With MACE-MPA-0 (machine-learned potential), we obtain for a sheet of GeS (+3% biaxial strain in its plane) a lowest optical phonon at the zone centre (negative if imaginary) of 79.94 cm⁻¹.
Calculations on the calcium strontium oxide CaSrO₄ (I422) with vdW-DF2 yield a lowest optical phonon at the zone centre (negative if imaginary) of 170.6 cm⁻¹.
Calculations on Mg₃SiSe (P3m1) with MACE-MPA-0 (machine-learned potential) yield a lowest optical phonon at the zone centre (negative if imaginary) of 57.99 cm⁻¹.
With PBE, we obtain for zinc-blende GaN (F-43m) (+1.5% biaxial strain in the (001) plane) a lowest optical phonon at the zone centre (negative if imaginary) of 500.6 cm⁻¹, a mean electronic relative permittivity of 6.266 and a long-wavelength refractive index (mean over directions) of 2.503. Experiment gives unstrained GaN (sphalerite, F-43m) a refractive index of 2.3 (298 K, average between LO phonon and gap (n infinity)). Experiment gives unstrained GaN (zinc blende, F-43m) an electronic permittivity of 5.35 (single crystal, 300 K).
Calculations on the lithium aluminum oxide LiAlO₂ (P6₃/mmc) with PBE yield a lowest optical phonon at the zone centre (negative if imaginary) of -227.0 cm⁻¹, a mean electronic relative permittivity of 3.029, a long-wavelength refractive index (mean over directions) of 1.740 and a birefringence (extraordinary less ordinary index) of -0.087. As measured, LiAlO2 (phase not stated) has a refractive index of 1.606 (at 589 nm, along c).
Calculations on Sb2SSeTe (R3m) (-2.25% biaxial strain in the (0001) plane) with PBE+D3(BJ) yield a lowest optical phonon at the zone centre (negative if imaginary) of 49.73 cm⁻¹.
With GFN1-xTB (tight binding), we obtain for the titanium sulfide TiS (P6̄m2) (uniaxially strained by -2% along [0001]) a lowest optical phonon at the zone centre (negative if imaginary) of 248.6 cm⁻¹.
Calculations on the Ni-Cu-Sn compound Ni₂CuSn (Pmm2) with MACE-MPA-0 (machine-learned potential) yield a lowest optical phonon at the zone centre (negative if imaginary) of 90.73 cm⁻¹.
With r2SCAN, we obtain for Lu3PbS4 (Pm-3m) a lowest optical phonon at the zone centre (negative if imaginary) of 34.36 cm⁻¹.
Calculations on the tantalum niobium phosphide TaNbP₂ (Imm2) with PET-OMat-S (machine-learned potential) yield a lowest optical phonon at the zone centre (negative if imaginary) of 156.2 cm⁻¹.
With PBEsol, we obtain for the Ti-Ru-Ir-Al compound TiRuIrAl (P4mm) (uniaxially strained by +2% along [110]) a lowest optical phonon at the zone centre (negative if imaginary) of 136.7 cm⁻¹.
With MACE-MPA-0 (machine-learned potential), we obtain for the barium strontium hafnium oxide Ba₃SrHf₂O₈ (Amm2) a lowest optical phonon at the zone centre (negative if imaginary) of -79.28 cm⁻¹.
With PBEsol, we obtain for cubic SrF₂ (+1% (110) biaxial strain) a lowest optical phonon at the zone centre (negative if imaginary) of 199.5 cm⁻¹ and a mean electronic relative permittivity of 2.279. Experimentally, unstrained SrF2 (Fm-3m) has an electronic permittivity of 2.08 (square of refractive index, labelled sodium D line).
Calculations on tetragonal BaTiO₃ (P4mm) (uniaxially strained by +1% along [001]) with rigid-ion Morse (force field) (remark: doubtful) yield a lowest optical phonon at the zone centre (negative if imaginary) of 190.5 cm⁻¹.
Calculations on WS2 (P63/mmc) (+4.5% uniaxial strain along [1-100], other dimensions held) with GFN1-xTB (tight binding) yield a lowest optical phonon at the zone centre (negative if imaginary) of 19.72 cm⁻¹.
Calculations on the potassium scandium tin oxide KScSn₂O₆ (P4/mmm) with MACE-MPA-0+D3(BJ) (machine-learned potential) yield a lowest optical phonon at the zone centre (negative if imaginary) of -265.3 cm⁻¹.